Calculated properties

We ran HSE06 on Sn_Al (site 1 of 3) in intermetallic La₂PdCu₃Al₄ (space group P4̄m2, #115) (on 1 of 16 sublattice sites) (remark: doubtful: it includes the strain energy of another functional's geometry) and found that its substitution energy is -0.3 eV. We ran MACE-MPA-0+D3(BJ) (machine-learned potential) on Br_O (3-fold site) in ordered Sn₀.₅Si₀.₅O₂ (space group Cmmm, #65) (on 1 of 16 sublattice sites) and found that its substitution energy is 5.3 eV. When Sn_Al (8-fold site) in intermetallic Ca₃Ag₂Al₉ (space group C2/m, #12) (on 1 of 18 sublattice sites) is calculated with HSE06, the substitution energy is 0.0 eV. We ran HSE06 on W_V (site 1 of 3) in intermetallic V₅Mo (space group P3̄m1, #164) (on 1 of 30 sublattice sites) (remark: doubtful: it relaxed to a cell whose proportions differ from the given one's by over 8%) and found that its substitution energy is -0.1 eV. We ran optB88-vdW on La_Ta (site 1 of 2) in 6R-tantalum(IV) selenide (on 1 of 8 sublattice sites) (remark: doubtful: it includes the strain energy of another functional's geometry) and found that its substitution energy is -0.3 eV. We ran HSE06 on Mg substituting for Zn in Sr3ZnN (space group R-3m) (1 in 7) and found that its substitution energy is 0.2 eV. When Ga_Ge (site 1 of 3) in magnesium lanthanum iridium germanide (MgLa₂Ir₃Ge₄) (space group C222, #21) (on 1 of 12 sublattice sites) is calculated with HSE06, the substitution energy is 0.2 eV. We ran WC on Li substituting for Cu (site 3 of 3) in Sr2LaCu9 (space group C2/m) (1 in 27) (remark: doubtful: it includes the strain energy of another functional's geometry) and found that its substitution energy is 0.2 eV.